compound & symmetry & method & result \\
\hline
Rh2WO6 & P42/mnm & HSE06 hybrid DFT & theoretical least direct gap 1.35 eV; theoretical band gap with spin-orbit coupling 1.21 eV; theoretical least direct gap with spin-orbit coupling 1.30 eV \\
Tm2Mn12P7 & P-6 & r2SCAN meta-GGA & net moment without 4f moments 0.00 μB per formula unit \\
HfTiAg4 & P4/mmm & r2SCAN meta-GGA & resistivity times mean free path along worst axis 48.2 ×10⁻¹⁶ Ω m²; spin polarisation of current 14 % \\
Co2AsP & Pmn21 & r2SCAN meta-GGA & volume 12 Å³/atom \\